DFT results

When a (201)-oriented surface of monoclinic Y2Bi2O (C2/m) is calculated with r2SCAN+rVV10, the surface energy is 0.8 J/m².
We ran DFT-r2SCAN on triclinic CuAl24B7N32 (P1) (remark: the magnetic order is undecided) and found that its largest atomic moment is 0.63 μB, its magnetisation is 0.04 T and its lead of parallel spins over the best other order is 0.0 meV per magnetic atom.
When the (111) surface of Sc2RuAg (Fm-3m) is calculated with r2SCAN+rVV10, the surface energy is 1.7 J/m².
We ran r2SCAN+rVV10 on the (010) surface of CsAsSe2 (P21/c) and found that its surface energy is 0.2 J/m².